Calculated properties

GGA-PBE predicts that a (110) slab of CrAu$_4$ (I4/m) (9.3 Å thick film) has a surface energy γ of 1.0 J/m².
GGA-PBEsol predicts that a (100) slab of PbSbO$_2$Cl (Cmcm) (5.7 Å thick film) (remark: doubtful: it includes the strain energy of another functional's geometry) has a surface energy γ of 0.6 J/m².
LDA gives a (110) slab of chalcopyrite copper gallium diselenide (I-42d) (6.0 Å thick film) (remark: doubtful: it includes the strain energy of another functional's geometry) a surface energy γ of 0.5 J/m².
r²SCAN gives the (11-20) surface of CoCu (R-3m) (7.5 Å film) (remark: doubtful: it includes the strain energy of another functional's geometry) a surface energy γ of 2.2 J/m².
GGA-PBEsol predicts that a (110) slab of zinc-blende gallium arsenide (18.4 Å thick film) (remark: doubtful: it includes the strain energy of another functional's geometry) has a surface energy γ of 0.7 J/m². As measured, the (110) surface of GaAs (F-43m) has a surface energy of 0.87 J/m² ((110) face, fracture energy, fracture experiments).
RPBE gives the (010) surface of In2AlPAs2 (Cm) (8.2 Å film) (remark: doubtful: it includes the strain energy of another functional's geometry) a surface energy γ of 0.5 J/m².
GGA-PBEsol predicts that the (100) surface of RuNbO4 (Cmmm) (6.5 Å film) has a surface energy γ of 1.1 J/m².
optB88-vdW predicts that a (110) slab of L21 TiRu$_2$Al (6.4 Å thick film) (remark: doubtful: it includes the strain energy of another functional's geometry) has a surface energy γ of 2.5 J/m².
PBE+D3(BJ) gives a (010) slab of Ga$_2$AlAs$_3$ (Imm2) (12.1 Å thick film) (remark: doubtful: it includes the strain energy of another functional's geometry) a surface energy γ of 0.8 J/m².
LDA gives a (001) slab of body-centered tetragonal indium (13.6 Å thick film) (remark: doubtful: it includes the strain energy of another functional's geometry) a surface energy γ of 0.6 J/m². Experiment gives In (I4/mmm) a mean surface energy of 0.674 J/m² (high temperature, near melting point).
PET-MAD-S 1.6 (machine-learned potential) predicts that the (11-20) surface of TiTaCN (R3m) (7.7 Å film) has a surface energy γ of 3.4 J/m².
r²SCAN predicts that the (10-10) surface of Nb2AlC MAX phase (P63/mmc) (8.1 Å film) (remark: doubtful: it includes the strain energy of another functional's geometry) has a surface energy γ of 2.9 J/m².
PET-OMat-S (machine-learned potential) predicts that a (100) slab of Re$_2$Ni$_4$GaAl (C2/m) (3.5 Å thick film) has a surface energy γ of 2.1 J/m².
GGA-PBE gives the (10-10) surface of TaNb2C3 (P-3m1) (10.9 Å film) (remark: doubtful: it includes the strain energy of another functional's geometry) a surface energy γ of 3.2 J/m².
GGA-PBEsol gives a (110) slab of zinc-blende gallium nitride (F-43m) (9.7 Å thick film) (remark: doubtful: it includes the strain energy of another functional's geometry) a surface energy γ of 1.9 J/m².
GGA-PBE predicts that a (001) slab of K2NiF4-type barium orthostannate (6.6 Å thick film) has a surface energy γ of 0.6 J/m².
GGA-PBE predicts that a (100) slab of InGa$_2$Bi$_3$ (I-4m2) (7.0 Å thick film) has a surface energy γ of 0.3 J/m².
GGA-PBEsol gives a (11-20) slab of Cd$_5$S$_2$SeTe$_2$ (R3m) (8.7 Å thick film) a surface energy γ of 0.3 J/m².
GGA-PBE predicts that the (010) surface of Nb2AsP (Imm2) (6.8 Å film) (remark: doubtful: it includes the strain energy of another functional's geometry) has a surface energy γ of 2.4 J/m².
PET-OMat-S (machine-learned potential) predicts that a (11-20) slab of AuAg$_3$ (R-3m) (5.9 Å thick film) has a surface energy γ of 0.8 J/m².
r²SCAN predicts that a (110) slab of Au$_2$CuSn (P4mm) (10.1 Å thick film) (remark: doubtful: it includes the strain energy of another functional's geometry) has a surface energy γ of 0.5 J/m².
GGA-PBE gives a (11-20) slab of CrMo$_3$C$_2$N$_2$ (P-6m2) (4.2 Å thick film) (remark: doubtful: it includes the strain energy of another functional's geometry) a surface energy γ of 2.8 J/m².
GGA-PBEsol predicts that the (110) surface of BeAlB (F-43m) (3.5 Å film) has a surface energy γ of 1.9 J/m².
PET-OMAD-S (machine-learned potential) predicts that a (010) slab of lithium indium diselenide (Pna2$_1$) (12.6 Å thick film) has a surface energy γ of 0.4 J/m².